First-principles data

At the B3LYP-D4/C-PCM level, the intermediate in the aqueous cleavage of the Si-Si bond of Si(SiH3)F2-SiH3 (a cluster model of silicon) by HF2⁻ (no further explicit waters, etchant at 1 mol/L, associative path; at this point: adduct) shows a length of the Si–Si bond to the leaving group of 2.351 angstrom. At the B3LYP-D4/C-PCM level, the intermediate in the aqueous oxidation of the Si-Si bond of SiHF-Si on an edge of a ten-atom cage cut from silicon and capped with H, as on a (100) face (a cluster model of silicon) by peracetic acid with HF (3 further explicit waters, etchant at 1 mol/L, its parts already together, multistep oxidation; at this point: adduct) shows a length of the Si–Si bond to the leaving group of 2.374 angstrom, a Si–O distance to the incoming group of 1.905 angstrom and an angle of the new bond relative to the bond to the leaving group of 85 °. According to B3LYP-D4/C-PCM, the first transition state in the aqueous oxidation of the Si-Si bond of Si(OH)3-Si(SiH3)(GeH3)2 (a cluster model of SiGe) by H2O2 (3 further explicit waters, etchant at 1 mol/L, multistep oxidation; at this point: Si-O forms and H transfer) has a length of the Si–Si bond to the leaving group of 2.359 angstrom, a modulus of the imaginary frequency ω$_i$ of 501 cm-1, a Si···O distance for the bond being formed of 2.017 angstrom and an entering group–reaction centre–leaving group angle of 84 °. At the B3LYP-D4/C-PCM level, the second transition state in the aqueous oxidation of the Si-Si bond of SiH2F-SiH3 (a cluster model of silicon) by H2SO5 (3 further explicit waters, etchant at 1 mol/L, its parts already together, multistep oxidation; at this point: Si-O forms, Si-Si breaks, O-O breaks and 2 H transfers) shows a length of the Si–Si bond to the leaving group of 2.435 angstrom and a modulus of the imaginary frequency ω$_i$ of 485 cm-1. According to B3LYP-D4/C-PCM, the second transition state in the aqueous oxidation of the Si-Si bond of Si(SiH3)3-SiH3 (a cluster model of silicon) by H2O2 with HF (3 further explicit waters, etchant at 1 mol/L, its parts already together, multistep oxidation; at this point: Si-Si breaks) has a length of the Si–Si bond to the leaving group of 4.057 angstrom and a modulus of the imaginary frequency ω$_i$ of 46 cm-1. According to B3LYP-D4/C-PCM, the first intermediate along the aqueous HF$_2$⁻-mediated breaking of the Si-Si bond in SiF$_3$-SiH$_2$SiH$_3$ (model cluster for silicon) (3 further explicit waters, etchant at 1 mol/L, associative path; at this point: adduct) has a length of the Si–Si bond to the leaving group of 2.344 angstrom. According to B3LYP-D4/C-PCM, the second transition state in the aqueous oxidation of the Si-Si bond of SiHF-Si on an edge of a ten-atom cage cut from silicon and capped with H, as on a (100) face (a cluster model of silicon) by H2O2 with F⁻ (3 further explicit waters, etchant at 1 mol/L, its parts already together, multistep oxidation; at this point: 2 H transfers) has a length of the Si–Si bond to the leaving group of 2.363 angstrom and a modulus of the imaginary frequency ω$_i$ of 762 cm-1. At the B3LYP-D4/C-PCM level, the fourth transition state in the aqueous cleavage of the Si-Si bond of SiH(NH2)2-SiH3 (a cluster model of silicon-rich nitride) by HF (3 further explicit waters, etchant at 1 mol/L, associative path; at this point: Si-Si breaks) shows a length of the Si–Si bond to the leaving group of 3.241 angstrom and a modulus of the imaginary frequency ω$_i$ of 147 cm-1. According to B3LYP-D4/C-PCM, the aqueous species SiF$_3$–Si(GeH$_3$)$_3$ (dash indicates the target bond, before onset of attack) has a length of the Si–Si bond to the leaving group of 2.312 angstrom. According to B3LYP-D4/C-PCM, the first transition state in the aqueous oxidation of the Si-Si bond of SiH(OH)-Si on an edge of a ten-atom cage cut from silicon and capped with H, as on a (100) face (a cluster model of silicon) by H2SO5 (3 further explicit waters, etchant at 1 mol/L, its parts already together, multistep oxidation; at this point: Si-O forms and 2 H transfers) has a length of the Si–Si bond to the leaving group of 2.397 angstrom, a modulus of the imaginary frequency ω$_i$ of 167 cm-1, a Si···O distance for the bond being formed of 1.818 angstrom and an entering group–reaction centre–leaving group angle of 78 °.